Calculated properties

Task: estimate the HSE06 result for Zr substituting for Pd (site 3 of 3) in vysotskite (PdS) (space group P42/m) (1 in 16) (remark: doubtful: it includes the strain energy of another functional's geometry).
Answer: substitution energy E_sub -1.55 eV

Q: What does r2SCAN give for Cu_Si in BaSi2 (space group P6/mmm) (1-in-24 replacement) (remark: doubtful: the cells may differ in a second way, such as a distortion that only some of them made, so their differences needn't come from the stated change)?
A: The substitution energy E_sub is -0.99 eV.

Task: estimate the PET-OMat-S (machine-learned potential) result for Pb_Ga in Co7Ga (space group Fm-3m) (1-in-4 replacement).
Answer: substitution energy E_sub 2.58 eV

Q: What does PET-OMat-S (machine-learned potential) give for Sr_Ag in L12 Ag3In (1-in-24 replacement)?
A: The substitution energy E_sub is -0.16 eV.

Q: What does r2SCAN give for Hf_Y (next to 12 Si) in PtSi3Y2 (space group P6/mmm) (1-in-8 replacement) (remark: doubtful)?
A: The substitution energy E_sub is 1.56 eV.

Q: What does r2SCAN give for W_Mo in Mo3O8Zn2 (space group P6_3mc) (1-in-6 replacement) (remark: doubtful: it includes the strain energy of another functional's geometry)?
A: The substitution energy E_sub is 0.02 eV.

Task: estimate the PBEsol result for Si_Al (site 2 of 6) in AgAl6Cu3 (space group P3m1) (1-in-18 replacement).
Answer: substitution energy E_sub 0.73 eV

Task: estimate the PBEsol result for Ag substituting for Pd in KNaPdSe2 (space group Cmc21) (1 in 6).
Answer: substitution energy E_sub 0.96 eV